DFT-r2SCAN predicts that WSi<sub>2</sub> (space group I4/mmm, #139) (C11b-type, stress-relaxed [100] tensile test, constant hydrostatic P = 4 GPa, stress and strain referenced to the unstretched crystal at P) (remark: past the first instability in r2SCAN) has a min. Si-Si distance at max. stress (neighbors defined at zero strain) of 2.5 Å, a longest Si–Si bond length at peak stress (bonds as defined in the unstrained crystal) of 2.73 Å, a shortest interatomic distance d(W–Si) at the highest stress for pairs that were neighbours before straining of 2.57 Å and a largest separation of initially neighbouring tungsten and silicon atoms at the highest stress reached of 2.70 Å.
DFT-r2SCAN predicts that MoSi<sub>2</sub> (space group I4/mmm, #139) (C11b-type, pure shear on (110) along [1-11] (other stresses relaxed) with a constant 2 GPa hydrostatic tensile preload, stress and strain zeroed at the preload) has a min. Si-Si distance at max. stress (neighbors defined at zero strain) of 2.53 Å, a longest Si–Si bond length at peak stress (bonds as defined in the unstrained crystal) of 2.99 Å, a shortest interatomic distance d(Mo–Si) at the highest stress for pairs that were neighbours before straining of 2.54 Å and a largest separation of initially neighbouring molybdenum and silicon atoms at the highest stress reached of 2.94 Å.
rev-vdW-DF2 predicts that Ti<sub>5</sub>Si<sub>4</sub> (space group P4<sub>1</sub>2<sub>1</sub>2, #92) has a nearest-neighbour Si-Si distance of 2.434 Å, a d<sub>min</sub>(Si-Ti) of 2.461 Å and a nearest-neighbour Ti-Ti distance of 2.830 Å.
DFT-r2SCAN predicts that the (023) twin boundary of C54-structured TiSi<sub>2</sub> (cell setting with a < b < c) has a closest Si-Si approach of 2.31 Å, a closest Si-Ti approach of 2.44 Å and a closest Ti-Ti approach of 3.00 Å.